- CdBeTe2(210) slab (space group Pna21, orthorhombic): r²SCAN+rVV10 surface energy γ 0.41 J/m^2
- Tl4Sr3O5 (space group P21/m, monoclinic): HSE calculated electronic band gap 2.66 eV